DFT results

## fluorinated rutile SnO2(110), with 9.3 F per nm², reaction Sn* + F* + SiH4(g) → SnH* + SiH3F(g) at a top Sn atom (originally bonded to 5 O and 1 F), 1.29 nm² cell
ωB97M-V//r²SCAN+rVV10 results
remark: not checked against measurements; a state may be metastable; sensitive to the slab's thickness
reaction energy of the ligand's uptake: -0.77 eV

## (110)-oriented rutile TiO2 with a bare surface, reaction Ti(CF3COO)2* + CF3COOH(g) → Ti(CF3COO)3* + H* (on O) at a top Ti atom (originally bonded to 5 O), 1.15 nm² cell
HSE06-D3(BJ)//r²SCAN+rVV10 results
remark: not checked against measurements; a state may be metastable; sensitive to the slab's thickness
reaction energy of the ligand's uptake: -0.71 eV

## chlorinated m-HfO2(-111), Cl areal density 9.2 × 10¹⁴ cm⁻², reaction HfH* + Cl* + H2(g) → HfH2* + HCl(g) at a top Hf atom (originally bonded to 4 O and 3 Cl), 1.31 nm² cell
ωB97M-V//r²SCAN+rVV10 results
remark: not checked against measurements; includes the strain of a crowded layer; may include a rearrangement of the surface
reaction energy of the ligand's uptake: 1.35 eV

## clean surface of amorphous Al2O3, reaction Al(CH3COO)* + CH3COOH(g) → Al(CH3COO)2* + H* (on O) at a top Al atom (originally bonded to 3 O), 1.11 nm² cell
rev-vdW-DF2//r²SCAN+rVV10 results
remark: not checked against measurements; one patch of a glass that a learned potential made
reaction energy of the ligand's uptake: -2.71 eV

## (010)-oriented YF3 surface, reaction Y* + F* + CH4(g) → Y(CH3)* + HF(g) at a top Y atom (originally bonded to 8 F), 1.66 nm² cell
ωB97M-V//r²SCAN+rVV10 results
remark: not checked against measurements
reaction energy of the ligand's uptake: 2.91 eV

## bare monoclinic ZrO2(-111), reaction Zr(Me2amd)* + H(Me2amd)(g) → Zr(Me2amd)2* + H* (on O) (Me2amd = N,N'-dimethylacetamidinate) at a top Zr atom (originally bonded to 6 O), 1.33 nm² cell
rev-vdW-DF2//r²SCAN+rVV10 results
remark: not checked against measurements; a state may be metastable
reaction energy of the ligand's uptake: -0.69 eV

## β-ZrF4(100), reaction ZrH2* + F* + SiH4(g) → ZrH3* + SiH3F(g) at a top Zr atom (originally bonded to 6 F), 1.54 nm² cell
rev-vdW-DF2//r²SCAN+rVV10 results
remark: not checked against measurements
reaction energy of the ligand's uptake: 1.06 eV

## amorphous HfF4, reaction Hf(hfac)3* + F* + Hhfac(g) → Hf(hfac)4* + HF(g) at a top Hf atom (originally bonded to 6 F), 1.39 nm² cell
rev-vdW-DF2//r²SCAN+rVV10 results
remark: not checked against measurements; a state may be metastable; crowded by its periodic images; includes a rearrangement of the surface; one site of one small amorphous model
reaction energy of the ligand's uptake: 0.37 eV

## amorphous AlF3 (a-AlF3), reaction Al* + F* + Sn(acac)2(g) → Al(acac)* + SnF(acac)(g) at a top Al atom (originally bonded to 5 F), 1.39 nm² cell
rev-vdW-DF2//r²SCAN+rVV10 results
remark: not checked against measurements; one site of one small amorphous model
reaction energy of the ligand's uptake: -0.64 eV

## ScF3(100) at its fivefold site, reaction Sc(HCOO)* + F* + HCOOH(g) → Sc(HCOO)2* + HF(g) at a top Sc atom (originally bonded to 5 F), 1.62 nm² cell
rev-vdW-DF2//r²SCAN+rVV10 results
remark: not checked against measurements; a state may be metastable
reaction energy of the ligand's uptake: 0.01 eV

## fluorinated hexagonal wurtzite (P6_3mc) ZnO(10-10) with 11.9 F/nm², reaction Zn* + CH3CN(g) → Zn(CH3CN)* at a top Zn atom (originally bonded to 4 F and 1 O), 1.34 nm² cell
RPBE//r²SCAN+rVV10 results
remark: not checked against measurements; the surface is metastable, as it has a lower form
reaction energy of the ligand's uptake: -0.07 eV

## NiCl2(10-14) with one added NiCl2 unit, reaction Ni(CH3)* + Cl* + CH4(g) → Ni(CH3)2* + HCl(g) at the added Ni atom (originally bonded to 4 Cl), 1.44 nm² cell
r²SCAN+rVV10 results
remark: not checked against measurements; another spin state is close in energy
reaction energy of the ligand's uptake: 1.41 eV